DFT results

RPBE predicts that N at the Σ7 (321)[-111] symmetric tilt grain boundary in fcc Rh (one solute atom per 0.81 nm²) (remark: the same calculation in r2SCAN missed its lab check) has a min E_seg vs. interstitial solute in bulk Rh (E_seg < 0: segregation favored) of -0.85 eV.